Relaxed structures from a DFT study of interstitial Mn in Ge4Se3S (P-1)

They can include metastable forms and reference structures, such as a clean host or a free molecule. Learned potentials proposed many of the starting structures, and made any amorphous part.

A periodic cell (Ge32MnS8Se24, charge +2, atomic moments summing to 4.5 μB), relaxed in r2SCAN+rVV10:
65
Lattice="-11.7588 0.0165 -0.0215 3.5389 -2.9523 -10.8487 -3.7098 -11.5476 0.0072" pbc="T T T"
Ge 1.078 -4.551 -10.512
Ge -11.766 -13.428 -9.559
Ge -5.921 -13.409 -9.548
Ge -9.352 -10.503 -9.51
Ge -6.938 -7.658 -9.533
Ge -1.003 -7.632 -9.533
Se -2.513 -13.84 -9.36
Ge -3.408 -10.609 -9.393
Ge -4.49 -4.8 -9.423
Se -8.398 -13.813 -9.257
Se -1.11 -5.087 -9.341
Se -5.945 -10.894 -9.23
Se -0.103 -10.898 -9.229
Se -9.442 -7.971 -9.249
Se -3.513 -8.05 -9.221
Se -7.023 -5.133 -9.236
Mn 0.197 -3.767 -7.539
S -8.901 -10.898 -7.129
Se -7.67 -2.19 -7.054
Se -6.522 -8.007 -7.023
Se -0.611 -7.905 -7.028
S -4.183 -5.188 -6.982
Se -1.775 -2.192 -6.971
S -2.932 -10.799 -6.95
S -9.824 -5.202 -6.922
Ge -8.873 -13.29 -6.791
Ge -6.53 -10.53 -6.772
Ge -12.283 -10.42 -6.744
Ge -9.853 -7.586 -6.723
Ge -4.009 -7.615 -6.724
Ge -7.498 -4.719 -6.718
Ge -2.954 -12.961 -5.98
Ge -2.084 -4.685 -6.006
Ge -3.077 -1.229 -4.527
Ge -4.34 -9.626 -4.179
Ge -7.903 -6.96 -4.164
Ge -11.166 -4.061 -4.175
Ge -5.551 -4.038 -4.2
Ge -10.24 -9.723 -4.133
Ge -1.948 -6.965 -4.116
Ge -8.908 -1.215 -4.097
Se -10.163 -12.294 -3.867
Se -4.312 -12.231 -3.891
S -3.068 -3.627 -3.947
S -7.852 -9.369 -3.811
S -1.945 -9.345 -3.808
Se -11.207 -6.558 -3.811
Se -5.386 -6.541 -3.833
S -8.832 -3.595 -3.782
Se -3.585 -0.673 -1.861
Se -4.872 -9.387 -1.68
Se -11.758 -3.633 -1.712
Se -5.878 -3.633 -1.679
Se -9.376 -0.684 -1.655
Se -10.745 -9.385 -1.617
Se -8.305 -6.493 -1.637
Se -2.44 -6.501 -1.641
Ge -2.495 -4.008 -1.475
Ge -13.265 -9.673 -1.419
Ge -7.394 -9.672 -1.446
Ge -8.39 -3.977 -1.363
Ge -10.794 -6.854 -1.267
Ge -4.965 -6.855 -1.317
Ge -0.059 -1.16 -1.338
Ge -6.048 -1.125 -1.335
